Task: estimate the r2SCAN with HSE06 band edges result for interstitial Ru in HfSiO4 (space group I41/amd) (with the pure elements as reservoirs) (remark: a lower state may be missing; not checked against measurements).
Answer: formation energy with Fermi level in mid gap 5.99 eV and most stable charge with Fermi level in mid gap 2 e

Q: What does r2SCAN+rVV10//rev-vdW-DF2 give for the reaction CH3C(CH3)CHC(CH3)CH3* → Hdmpd* + H* on Ru(10-15) (Hdmpd: 2,4-dimethyl-1,3-pentadiene) (remark: the same calculation in rev-vdW-DF2 missed its lab check)?
A: The activation barrier from the adsorbed reactant is 0.09 eV.

Task: estimate the LAK on r2SCAN geometries result for an O atom (bonded to 2 In and 1 Ga; 3.46 Å from the defect) at an O vacancy (charge 0; the missing O was bonded to 1 In and 2 Ga; nearest metals Ga at 1.6 Å, Ga at 1.9 Å, In at 2.0 Å, Ga at 3.2 Å and In at 3.2 Å) in amorphous In-Ga-O with In:Ga = 3:1 (remark: such values missed their lab check; a learned potential made the glass).
Answer: quadrupole coupling C_Q of ¹⁷O 4.41 MHz

Q: What does rev-vdW-DF2 give for the decomposition of an adsorbed C6 chain to adsorbed CCCC and adsorbed C2 on NiAl(110) with mixed Al/Ni termination (chain-C6: a chain of bare carbon atoms)?
A: The C-C distance in the transition state (breaking bond) is 2.07 Å, the magnitude of the transition state's imaginary frequency (rigid slab) is 381 cm-1, the net Bader charge on the adsorbate in the transition state is -3.84 e and the zero-point correction to the forward barrier is -0.03 eV.